When a (010)-oriented slab of BeZnS2 (~12 Å slab cut parallel to {10-10} of the hexagonal parent structure, with Se occupying the outermost S sites) is calculated with HSEsol, the EA is 2.6 eV.

We ran mBEEF on a freestanding sheet of rhombohedral HfSn2Se6 (R-3) (2 monolayers) and found that its EA is 5.8 eV.

When a freestanding sheet of rhombohedral ZrTiSnS6 (R3) (2 monolayers) is calculated with TASK (remark: doubtful: the cells may differ in a second way, such as a distortion that only some of them made, so their differences needn't come from the stated change), the EA is 5.8 eV.

We ran DFT (LDA) on the (010) surface of Ba2GeNAs (P21/m) (6.3 Å film) and found that its EA is 2.4 eV.